formula  space group  method  undoped Seebeck coefficient at 900 K [uV/K]
Ca3P4  Fdd2  HSE06 + spin-orbit coupling  -445